| Compound | Space group | System | Functional | Remark | Result |
|---|---|---|---|---|---|
| In₄NPSb₂ | I4̄ | - | r²SCAN | - | ΔHf -0.13 eV per atom |
| BrSTb | Pmmn | - | LDA (VWN) | not the ground state | net spin moment 2.00 μB per atom |
| TaMoW6 | Cmmm | - | r2SCAN-L | - | theoretical bandgap energy 0.00 eV |
| β-AgMgSb | P4/nmm | - | CHGNet 0.3.0 (machine-learned potential) | without LO-TO splitting | maximum zone-center phonon frequency (no LO-TO splitting) 117 cm^-1 |
| CuSi | Immm | pressure: 7.5 GPa | PBEsol | doubtful | average vF 8.210 10⁵ m/s |
| AlS₆ScZn₃ | R3m | - | r2SCAN+D3(BJ) | - | ρ_calc 3.497 g/cm^3; mean nearest-neighbour distance 2.329 angstrom; a 3.795 angstrom; lattice parameter c 52.59 angstrom; mean distance d_avg of the 4 nearest atoms from the Sc site 2.379 angstrom |
| HfZnZr | P6₃/mmc | - | PET-OMat-S (machine-learned potential) | - | bulk modulus B 94 GPa |
| Cd₃CoFe₂Rh₃Sc₃ | Imm2 | - | optB86b-vdW | - | net spin moment 0.32 μB per atom |